crystal & symmetry & functional & volume [Å³/atom] \\
\hline
LaAsO3 & P2_1/c, monoclinic & r²SCAN & 15.2 \\
SrPd4Ag8 & I4/mmm & r²SCAN & 18.3 \\
Ca2Ag6In intermetallic & P-3m1, trigonal & r²SCAN & 21.7 \\
Ba4GdPd3O12 & C2/m & r²SCAN & 14.9 \\